In2SeS2 (110) surface (space group I41md) | r2SCAN+rVV10 | surface formation energy: 0.46 J/m^2
spinel Cu2GeO4 | r2SCAN+U | cell volume per atom: 10.6 Å³ per atom
WO3 (space group P21/c) | r2SCAN+U, of the electrons alone, at long wavelengths | refractive index anisotropy (Δn): 0.273 | refr. index: 2.276; vs measured: WO3 (phase not stated): refractive index = 2 (at 2000 nm, thin-film databook value)
half-Heusler SnCuMg | r2SCAN+rVV10 | ΔEf: -0.20 eV/atom
Mn6Sb2S9 (space group P-31m) | hybrid DFT (HSE06) | calculated Eg (direct): 2.30 eV
Ge2SeS (010) surface (space group Pmc21) | r2SCAN+rVV10 | surface formation energy: 0.33 J/m^2
Nb3YS6 (space group P6322) | r2SCAN+rVV10 | net spin moment: 0.00 μB per atom
TaZn2Ga (space group P4/mmm) | r2SCAN, for the best-conducting or the mean polarisation (remark: above a zero of ε1 at 1.22 eV that is too damped to count) | lowest plasmon energy (best-conducting or mean polarization): 16.41 eV
La8YCd (space group P4/m) | DFT (r2SCAN) | ΔEf: -0.04 eV/atom
V6Ti4TlCsO24 (space group P21) | r2SCAN+U | ΔEf: -2.64 eV/atom
GaGe2AsH2Cl2 (space group P3m1) | DFT (r2SCAN) | high-frequency dielectric constant ε∞ (r2SCAN): 6.28
Mo2CrScBa4O12 (space group R-3m) | DFT (r2SCAN) | largest site-resolved magnetic moment: 2.25 μB | Js: 0.04 T | absolute DOS spin polarization at EF: 100 % | energy gain of the FM state over the most stable alternative spin configuration: 38 meV per magnetic atom
HfRaO3 (space group Pm-3m) | DFT (r2SCAN) | volumetric mass density: 10.01 g/cm³ | energy relative to the most stable decomposition products: -55 meV per atom | cohesive energy Ec: 6.84 eV/atom
Th2S3-type Ti2O3 | r2SCAN+U | shear modulus G: 131 GPa | Young modulus: 321 GPa; vs measured: Ti2O3 (R-3c): shear modulus = 94.5 GPa
Ni8Mg5O13 (space group P3) | r2SCAN+U | net spin moment: 0.00 μB per atom
MgHf(BO3)2 (space group R-3) | DFT (r2SCAN) | cell volume per atom: 9.8 Å³ per atom
NbHfO3N (101) surface (space group P21) | DFT (r2SCAN) | surface formation energy: 1.58 J/m^2
NaCu3S3 (space group P63/mmc), no spin | r2SCAN+rVV10 | volumetric mass density: 4.31 g/cm³ | cohesive energy Ec: 3.74 eV/atom | DOS(EF): 0.694 per eV per atom
WV2O6 (space group P-31m) | r2SCAN+U with independent particles and r2SCAN+U's gap | variation of the optical absorption onset with polarisation: 0.24 eV | independent-particle electronic dielectric constant: 9.21 | linear absorption coefficient at a wavelength of 589 nm: 19.83 per μm | theoretical maximum solar cell efficiency for a film 30 nm thick: 8.6 %
In2Th3Y (space group Fmm2) | DFT (r2SCAN) | shear modulus G: 23 GPa | Young modulus: 62 GPa
LaTe3 (space group Cmcm) | r2SCAN+rVV10 | cell volume per atom: 32.5 Å³ per atom
Ga8Cu2Sr (space group I4/mmm) | r2SCAN, from the Fermi surface | mean plasma frequency: 5.70 eV
C15 GdFe2 (space group Fd-3m) | DFT (r2SCAN) | cell volume per atom: 16.8 Å³ per atom
LuBeCrO4 (space group Pnma), temperature: 300 | Boltzmann equation in r2SCAN | mean fractional phonon linewidth at T = 300 K from r²SCAN Boltzmann transport calculations: 0.87 % | relative coherence contribution to the lattice thermal conductivity at 300 K (BTE, r2SCAN): 1.99 %
IrRhLa2B2 (space group P21) | DFT (r2SCAN) | bulk modulus: 111 GPa
TaSnTe2 (space group P-6m2) | r2SCAN, intrinsic part, bands filled at 300 K | spin-Hall conductivity (SHC) at the r²SCAN level: -79 ħ/e S/cm | collinear spin Hall conductivity from r2SCAN with spins parallel to the spin current: 87 ħ/e S/cm
InCs2Sb2 (space group Pnma), temperature: 300 | r2SCAN+rVV10 | lattice thermal conductivity along the c axis at 300 K (BTE, r2SCAN): 0.24 W/m-K
Au3K2S2I (space group R-3m) | DFT (r2SCAN) | cell volume per atom: 30.4 Å³ per atom
SrCeV2O8 (space group P21/c) | r2SCAN+U | net spin moment: 0.00 μB per atom
In3ZnAsSe4 (space group P1) | r2SCAN+rVV10 | static εr: 10.9
AlLaBaGeO6 (space group F-43m) | hybrid DFT (HSE06) | ΔEf: -2.79 eV/atom
WLiAs (space group F-43m) | r2SCAN+rVV10 | volumetric mass density: 8.94 g/cm³ | energy relative to the most stable decomposition products: 737 meV per atom | cohesive energy Ec: 4.03 eV/atom | DOS(EF): 0.75 per eV per atom